- HfSi4Ge2C7 in Cm, monoclinic: PBEsol formation energy from the elements 0.01 eV atom⁻¹
- Nb12Ga6B5C in P-31m, trigonal: r2SCAN formation energy from the elements -0.56 eV atom⁻¹